Computed values

formula; symmetry; theory; remark; net moment [μB/atom]
anhydrous lithium hydroxide (LiOH); P4₂; r²SCAN; -; 0.00
ErLuCl6; C2/c; r2SCAN+rVV10; 4f moments left out; 0.00
CdSe₂O₅; C2/c; r²SCAN; -; 0.00
iridium zinc boride Ir₃ZnB₂; I-4m2; r²SCAN; -; 0.00